Crystal & Symmetry & Case & Theory & Remark & Result \\
\hline
GdSnTaO6 & P21/c & - & DFT (r2SCAN) & - & V/N 12.6 Å^3/atom \\
thorium hafnium oxide Th$_2$HfO$_6$ & Immm & - & hybrid DFT (HSE06) & - & calculated band gap 5.60 eV \\
titanium indium boride TiInB & P$\bar{6}$m2 & - & DFT (r2SCAN) & - & formation enthalpy -0.62 eV per atom \\
ordered Mg$_{0.2}$Hg$_{0.8}$Te & I$\bar{4}$m2 & - & HSE06 with spin-orbit coupling & - & offset of the lowest direct bandgap above the fundamental bandgap (HSE06 hybrid functional with spin–orbit interaction) 0.00 eV; HSE06 band gap reduction due to spin-orbit coupling 0.29 eV \\
W2Re3O2N8H5 & Cm & - & r2SCAN+rVV10 & - & formation enthalpy -0.65 eV per atom \\
BaCa$_6$O(PO$_4$)$_4$ & R$\bar{3}$m & - & DFT (r2SCAN) & - & total magnetic moment per atom 0.00 μB per atom \\
yttrium oxide Y$_3$O & R$\bar{3}$c & - & DFT (r2SCAN) & with most of the surface rearranged & elongation of the equilibrium crystal shape 1.08; flatness of the crystal's equilibrium form 1; surface energy weighted by Wulff facet area fractions 0.96 J/m^2; E$_f$ of a 5 nm nanoparticle -1.336 eV per atom \\
Ca-Pd-Zn compound CaPd$_5$Zn$_2$ & I4/mmm & - & DFT (r2SCAN) & - & bulk elastic modulus 125 GPa \\
ordered Hf$_{1.5}$Zr$_{1.5}$W$_2$N$_3$S$_4$Br$_2$F & R3 & - & DFT (r2SCAN) & - & formation enthalpy -1.68 eV per atom \\
Y$_2$Sc$_2$O$_4$(OH)$_2$Se & Cmmm & - & vdW-DF-cx & - & total magnetic moment per atom 0.00 μB per atom \\
zirconium bismuth sulfide Zr$_5$Bi$_3$S & P6$_3$/mcm & (0001) surface plane & RPBE & - & DFT (RPBE) adsorption energy for H* -0.73 eV \\
monoclinic H4 Mn1 O6 P2 & C2/c & - & r2SCAN+U+rVV10 & - & V/N 10.4 Å^3/atom \\
sodium aluminum telluride Na$_3$AlTe$_3$ & P2$_1$/c & - & r2SCAN+rVV10 & - & modulus of rigidity 8 GPa; Young's modulus E 22 GPa \\
ordered CaHf$_{0.25}$Zr$_{0.75}$S$_3$ & R3 & Na replacing Ca & the study of a defect (r2SCAN, against HSE06's band edges) & - & mid-gap defect formation energy in the most favourable chemical-potential limit 0.15 eV \\
MgCu4In & F-43m & - & DFT (r2SCAN) & - & modulus of rigidity 38 GPa; Young's modulus E 102 GPa \\
zirconium platinum antimonide Zr$_5$PtSb$_3$ & P6$_3$/mcm & - & DFT (r2SCAN) & - & modulus of rigidity 68 GPa; Young's modulus E 173 GPa \\
Pt-Cu compound Pt$_{27}$Cu$_5$ & I4/mmm & - & DFT (r2SCAN) & - & total magnetic moment per atom 0.00 μB per atom \\
Rb$_3$Ca$_2$SbO$_6$ & C2/m & - & hybrid DFT (HSE06) & - & calculated smallest valence-to-conduction band separation at the same k-point 4.49 eV; calculated band gap with SOC 4.31 eV \\
Rh3Pb3Bi4 & I4/mcm & - & r2SCAN+rVV10 & - & formation enthalpy -0.11 eV per atom \\
Co2Ir & P-3m1 & - & DFT (r2SCAN) & - & total magnetic moment per atom 0.00 μB per atom \\
calcium bismuth sulfide CaBi$_2$S$_4$ & R$\bar{3}$m & Pb replacing Bi & the study of a defect (r2SCAN+rVV10, against HSE06's band edges) & - & mid-gap defect formation energy in the most favourable chemical-potential limit 0.12 eV \\
Ti$_3$C$_2$O$_2$ & R$\bar{3}$m & (0001) surface plane & DFT (r2SCAN) & - & surface energy per unit area 0.04 J/m^2 \\
scandium germanide ScGe$_2$ & Cmcm & (150) surface plane & DFT-LDA & - & vacuum work function 4.38 eV \\
lithium molybdenum oxide LiMoO$_2$ & P$\bar{1}$ & - & HSE06 with spin-orbit coupling & - & calculated band gap 1.74 eV \\